First-principles data

r2SCAN with HSE06 band edges gives V_F in Ba2FInO3 (space group #129) (in the growth regime where the defect forms most readily) (remark: further charges may be stable) an energy of defect formation with the Fermi level at the gap centre of 0.14 eV.